HSE06 on r2SCAN geometries gives SiGe:Sb (F-43m, N_Sb = 3.7×10²⁰ cm⁻³, 1.56% of Ge sites) (ordered alloy phase, periodic dopants in the neutral charge state, undoped r2SCAN lattice vectors, spin-orbit effects omitted) (remark: not checked against measurements) a Fermi level position above the CBM of 0.152 eV.
RPBE//rev-vdW-DF2 predicts that the reaction Mo(N(CH3)2)* + H* → Mo* + HN(CH3)2* on Mo(321) (remark: this method puts whole depositions too far uphill) has a ΔrE for separately adsorbed species of 0.72 eV.
RPBE//rev-vdW-DF2 gives OH/Rh(211) (supercell area of 1.07 nm²) (remark: at best metastable in rev-vdW-DF2) an E_f per adsorbate at 9.4 nm⁻² (average, referenced to H2O(g) and H2(g)) of 0.24 eV.
r2SCAN meta-GGA predicts that ZrO2 (polar orthorhombic Pca2₁) doped with Ca on 3.12% of the cation sublattice and charge-balanced by vacancies on 1.56% of O sites ((111) layer strained biaxially by +1%, random alloy modelled by a single Zr31CaO63 SQS, no domain walls, long axis as 1 and polarization direction as 3, fluorite taken as the nonpolar reference) (remark: not checked against measurements) has an elastic stiffness constant C44 of 77 GPa, an elastic stiffness constant C55 of 67 GPa and an elastic stiffness constant C66 of 101 GPa.